Calculated properties

Calculations on Zr₂PdAl₃ in R-3m with EAM (force field) (remark: doubtful: it relaxed to a cell whose proportions differ from the given one's by over 8%; without LO-TO splitting) yield a highest optical phonon frequency at Γ of 388 1/cm.

With DFT (PBEsol), we obtain for Cs₂MoO₂S₂ in C2/c (-3.6% biaxial strain in the (001) plane, other dimensions held) (remark: without LO-TO splitting) a highest optical phonon frequency at Γ of 879 1/cm.